Simulation summary

SiSnO4 (No. 14) / DFT (r2SCAN) / softest optical mode frequency at q = 0 (negative if unstable): 145.6 cm⁻¹ / mean phonon thermal conductivity κph at a temperature of 300 K: 12.64 W/mK / average lattice thermal conductivity of the isotopically pure crystal at 300 K: 12.90 W/mK
Sc3SeTe2 (No. 71) / DFT (r2SCAN) / softest optical mode frequency at q = 0 (negative if unstable): 54.65 cm⁻¹